Simulation summary

| formula | symmetry | system | theory | remark | result |
|---|---|---|---|---|---|
| monoclinic gallium(III) oxide | - | As_O, threefold (two tetrahedral Ga neighbors) O site, charge +1 | DFT (r2SCAN) | - | minimum arsenic–oxygen separation r_min 1.94 angstrom; As–O stretching force constant for the nearest O atom 8.0 eV/Å²; shortest As–Ga distance around As (×3) 2.28 angstrom; As–Ga stretching force constant for the 3 nearest Ga neighbors 13.0 eV/Å² |
| rhombohedral indium gallium zinc oxide | R3m, no. 160 | As_Ga, ordered model, charge +2 | DFT-PBEsol | its small supercell probably lowers the symmetry | shortest As–O distance around As (×3) 1.78 angstrom; As–O stretching force constant for the 3 nearest O neighbors 14.3 eV/Å²; distance between As and its 4th closest O neighbour 1.84 angstrom; bond-stretching force constant k between As and its 4th closest O atom 8.1 eV/Å²; distance between As and its 5th closest O neighbour 1.86 angstrom; bond-stretching force constant k between As and its 5th closest O atom 7.3 eV/Å² |